Simulation summary

* amorphous InGaZnO4 (cooled at 3 K/ps), O atom (bonded to 1 In and 2 Ga; to 1 In, 2 Ga and 1 Zn without the defect; 3.84 Å from the defect) at interstitial H (charge -1; as a hydroxyl; nearest metals Ga at 2.4 Å, In at 2.6 Å, Ga at 2.7 Å, Ga at 2.9 Å and Zn at 3.1 Å): LAK on r²SCAN geometries (remark: such values missed their lab check; a learned potential made the glass; metals trap two of the electrons, and in HSE06 such forms are almost never as stable as charge +1; the sign means little, as η is near 1) C_Q (e²qQ/h) of ¹⁷O 4.63 MHz
* amorphous InGaZnO_x (In/Ga/Zn molar ratio 4/1/1), O atom (bonded to 3 In and 1 Zn at 1.99 to 2.40 Å), undefected host, quenched structure no. 3: LAK on r²SCAN geometries (remark: such values missed their lab check; a learned potential made the glass) C_Q (e²qQ/h) of ¹⁷O -2.43 MHz
* amorphous InGaZnO_x (In/Ga/Zn molar ratio 2/2/1), O atom (bonded to 3 Ga; 2.68 Å from the defect) at interstitial H (charge -1; as H on metal; nearest metals Ga at 1.8 Å, In at 2.0 Å, In at 2.7 Å, In at 3.0 Å and Ga at 3.0 Å): LAK on r²SCAN geometries (remark: such values missed their lab check; a learned potential made the glass; usually not the lowest form at this charge) C_Q (e²qQ/h) of ¹⁷O 5.29 MHz
* amorphous InGaZnO_x (In/Ga/Zn molar ratio 5/1/3), O atom (bonded to 1 In and 3 Zn; to 2 In and 2 Zn without the defect; 3.39 Å from the defect) at interstitial H (charge -1; as a hydroxyl; nearest metals Zn at 2.4 Å, Zn at 2.5 Å, In at 2.5 Å, In at 2.9 Å and In at 3.3 Å): HSE06 on r²SCAN geometries (remark: such values missed their lab check; a learned potential made the glass; it may ionize in a larger cell; metals trap two of the electrons, and in HSE06 such forms are almost never as stable as charge +1; includes a lasting rearrangement of the glass) C_Q (e²qQ/h) of ¹⁷O -2.48 MHz
* amorphous InGaZnO_x (In/Ga/Zn molar ratio 2/1/1), O atom (bonded to 3 In; 2.89 Å from the defect) at interstitial H (charge -1; as a hydroxyl; nearest metals Zn at 2.4 Å, Ga at 2.9 Å, In at 2.9 Å, In at 2.9 Å and In at 3.0 Å): r2SCAN (remark: such values missed their lab check; a learned potential made the glass; it may ionize in a larger cell; metals trap two of the electrons, and in HSE06 such forms are almost never as stable as charge +1) C_Q (e²qQ/h) of ¹⁷O 6.37 MHz, asymmetry parameter η of the electric field gradient tensor 0.84
* amorphous indium-gallium oxide (2:1 In:Ga), O atom (bonded to 3 In and 1 Ga; to 2 In and 1 Ga without the defect; 2.54 Å from the defect) at an O vacancy holding two H (charge 0; as two H on metals; the missing O was bonded to 3 In and 1 Ga; nearest metals Ga at 1.9 Å, In at 2.2 Å, In at 2.3 Å, In at 2.5 Å and In at 3.4 Å): HSE06 on r²SCAN geometries (remark: such values missed their lab check; a learned potential made the glass) C_Q (e²qQ/h) of ¹⁷O 2.97 MHz
* amorphous indium-zinc oxide (1:1 In:Zn), O atom (neighbours Zn at 1.96 Å (which has 4 O), In at 2.12 Å (5 O), In at 2.13 Å (5 O), In at 2.23 Å (5 O); 3.53 Å from the defect) at an O vacancy (charge +2; the missing O was bonded to 4 In; nearest metals In at 1.8 Å, In at 2.3 Å, In at 2.7 Å, In at 2.7 Å and In at 3.4 Å): LAK on r²SCAN geometries (remark: such values missed their lab check; a learned potential made the glass; the structure isn't a minimum in HSE06; includes a lasting rearrangement of the glass) C_Q (e²qQ/h) of ¹⁷O -1.77 MHz, asymmetry parameter η of the electric field gradient tensor 0.62
* amorphous gallium-zinc oxide (5:1 Ga:Zn), O atom (bonded to 3 Ga; 4.00 Å from the defect) at interstitial H (charge -1; as H on metal; nearest metals Ga at 1.6 Å, Ga at 2.4 Å, Ga at 2.9 Å, Ga at 3.0 Å and Zn at 3.1 Å): LAK on r²SCAN geometries (remark: such values missed their lab check; a learned potential made the glass; usually not the lowest form at this charge; the sign means little, as η is near 1) C_Q (e²qQ/h) of ¹⁷O -4.67 MHz
* amorphous indium-gallium oxide (3:1 In:Ga), O atom (neighbours In at 2.07 Å (which has 6 O), In at 2.10 Å (6 O), In at 2.10 Å (5 O); 2.62 Å from the defect) at interstitial H (charge -1; as H on metal; nearest metals In at 1.8 Å, In at 2.1 Å, In at 3.1 Å, In at 3.5 Å and In at 3.7 Å): LAK on r²SCAN geometries (remark: such values missed their lab check; a learned potential made the glass; usually not the lowest form at this charge) C_Q (e²qQ/h) of ¹⁷O 5.43 MHz, asymmetry parameter η of the electric field gradient tensor 0.24
* amorphous InGaZnO_x (In/Ga/Zn molar ratio 4/2/3), O atom (bonded to 1 In, 1 Ga and 2 Zn; 2.63 Å from the defect) at interstitial H (charge +1; as a hydroxyl; nearest metals Ga at 2.5 Å, In at 2.5 Å, In at 2.6 Å, Ga at 2.7 Å and In at 2.8 Å): LAK on r²SCAN geometries (remark: such values missed their lab check; a learned potential made the glass) C_Q (e²qQ/h) of ¹⁷O 1.47 MHz
* amorphous InGaZnO_x (In/Ga/Zn molar ratio 1/2/1), O atom (bonded to 4 Ga; to 3 Ga without the defect; 2.60 Å from the defect) at interstitial H (charge -1; as H on metal; nearest metals Zn at 1.7 Å, Ga at 1.9 Å, Ga at 2.5 Å, Ga at 2.8 Å and Zn at 3.1 Å): HSE06 on r²SCAN geometries (remark: such values missed their lab check; a learned potential made the glass; usually not the lowest form at this charge; includes a lasting rearrangement of the glass) C_Q (e²qQ/h) of ¹⁷O 4.69 MHz
* amorphous InGaZnO_x (In/Ga/Zn molar ratio 2/3/1), O atom (bonded to 2 In and 1 Ga; 2.24 Å from the defect) at an O vacancy holding one H (charge +1; as H on metal; the missing O was bonded to 2 In, 1 Ga and 1 Zn; nearest metals Ga at 1.8 Å, In at 2.1 Å, Zn at 2.5 Å, In at 2.5 Å and In at 3.6 Å): HSE06 on r²SCAN geometries (remark: such values missed their lab check; a learned potential made the glass) C_Q (e²qQ/h) of ¹⁷O 5.84 MHz
* amorphous indium-zinc oxide (1:3 In:Zn), O atom (bonded to 2 In and 2 Zn; 3.25 Å from the defect) at an O vacancy holding one H (charge +1; as H on metal; the missing O was bonded to 1 In and 3 Zn; nearest metals Zn at 1.9 Å, Zn at 2.0 Å, In at 2.3 Å, Zn at 2.4 Å and Zn at 3.1 Å): r2SCAN (remark: such values missed their lab check; a learned potential made the glass; the sign means little, as η is near 1) C_Q (e²qQ/h) of ¹⁷O 1.44 MHz, asymmetry parameter η of the electric field gradient tensor 0.93
* amorphous gallium-zinc oxide (1:5 Ga:Zn), O atom (bonded to 4 Zn at 1.91 to 2.05 Å), undefected host, quenched structure no. 1: HSE06 on r²SCAN geometries (remark: such values missed their lab check; a learned potential made the glass) C_Q (e²qQ/h) of ¹⁷O 1.92 MHz
* amorphous InGaZnO_x (In/Ga/Zn molar ratio 5/1/6), O atom (bonded to 2 In and 2 Zn; 2.82 Å from the defect) at interstitial H (charge -1; as H on metal; nearest metals Zn at 1.7 Å, Zn at 1.7 Å, Zn at 1.8 Å, In at 2.9 Å and Zn at 3.3 Å): r2SCAN (remark: such values missed their lab check; a learned potential made the glass; usually not the lowest form at this charge; includes a lasting rearrangement of the glass) C_Q (e²qQ/h) of ¹⁷O -0.88 MHz, asymmetry parameter η of the electric field gradient tensor 0.61
* amorphous InGaZnO_x (In/Ga/Zn molar ratio 1/1/4), O atom (bonded to 1 Ga and 2 Zn at 1.85 to 1.98 Å), undefected host, quenched structure no. 3: r²SCAN with semicore states (remark: such values missed their lab check; a learned potential made the glass; the sign means little, as η is near 1) C_Q (e²qQ/h) of ¹⁷O 3.52 MHz